Relaxed structures from a DFT study of an ordered monolayer of the phosphonic acid C11H25O3P (R-PO(OH)2 → RPO3H* + ½ H2, R = undecyl) on bare Cu(100)

They can include metastable forms, forms that only their symmetry keeps from distorting, and reference structures, such as a clean host or a free molecule. Many lattices were held, and may come from another functional. Learned potentials proposed many of the starting structures, and made any amorphous part.

A slab (22 C, 24 Cu, 48 H, 6 O and 2 P atoms), relaxed in rev-vdW-DF2 with the first 12 atoms held:
102
Lattice="5.035 0 0 0 7.5525 0 0 0 42" pbc="T T F"
Cu 1.259 1.259 1
Cu 3.776 1.259 1
Cu 1.259 3.776 1
Cu 3.776 3.776 1
Cu 1.259 6.294 1
Cu 3.776 6.294 1
Cu 0 0 2.78
Cu 2.518 0 2.78
Cu 0 2.518 2.78
Cu 2.518 2.518 2.78
Cu 0 5.035 2.78
Cu 2.518 5.035 2.78
Cu 1.236 1.26 4.648
Cu 3.754 1.252 4.648
Cu 1.25 3.776 4.614
Cu 3.782 3.779 4.619
Cu 1.296 6.297 4.619
Cu 3.782 6.293 4.632
Cu 2.435 2.493 6.415
Cu 2.586 5.034 6.433
Cu 0.072 5.055 6.394
Cu 5.029 7.551 6.424
Cu 2.533 0.008 6.485
Cu 4.975 2.515 6.454
O 2.434 3.752 8.077
O 0.205 6.392 8.233
O 4.717 2.701 8.451
O 2.47 7.512 8.474
P 3.548 3.465 9.115
H 4.421 5.498 9.08
H 0.167 1.556 9.231
P 1.191 7.119 9.214
O 4.045 4.804 9.753
O 0.449 0.787 9.864
H 2.899 1.491 10.192
H 1.523 5.068 10.363
C 2.917 2.542 10.52
H 1.866 2.847 10.66
C 1.565 6.123 10.673
H 2.623 6.337 10.896
H 4.754 2.402 11.681
H 4.699 6.097 11.737
C 3.696 2.677 11.835
C 0.722 6.336 11.936
H 3.678 3.725 12.182
H 0.762 7.395 12.244
H 3.118 0.714 12.528
H 1.231 4.385 12.717
C 3.081 1.759 12.895
H 2.005 2.005 13.003
C 1.259 5.441 13.054
H 2.33 5.677 13.216
H 4.817 1.548 14.173
H 4.494 5.274 14.249
C 3.749 1.832 14.266
C 0.523 5.553 14.386
H 3.737 2.877 14.632
H 0.526 6.607 14.729
H 3.065 7.436 14.913
H 1.179 3.617 15.086
C 3.067 0.925 15.292
H 2.001 1.218 15.38
C 1.154 4.661 15.455
H 2.213 4.959 15.591
H 4.774 0.655 16.596
C 3.71 0.956 16.677
H 4.425 4.392 16.681
C 0.449 4.697 16.808
H 3.714 1.996 17.058
H 0.425 5.738 17.187
H 2.991 6.564 17.301
H 1.147 2.756 17.457
C 3.004 0.05 17.687
H 1.943 0.357 17.773
C 1.115 3.793 17.845
H 2.171 4.104 17.973
H 4.709 7.314 18.987
C 3.647 0.066 19.073
H 4.398 3.49 19.076
C 0.418 3.803 19.204
H 3.658 1.105 19.459
H 0.384 4.84 19.592
H 2.925 5.675 19.695
H 1.132 1.863 19.845
C 2.943 6.712 20.083
C 1.091 2.899 20.236
H 1.883 7.022 20.177
H 2.145 3.216 20.368
H 4.654 6.413 21.365
H 4.375 2.571 21.455
C 3.597 6.724 21.465
C 0.388 2.9 21.593
H 3.619 0.208 21.847
H 0.334 3.937 21.974
H 2.88 4.772 22.123
H 1.125 0.963 22.271
C 2.89 5.818 22.472
C 1.075 2.006 22.624
H 1.841 6.13 22.619
H 2.108 2.343 22.816
H 3.384 5.838 23.456
H 0.539 2.008 23.587
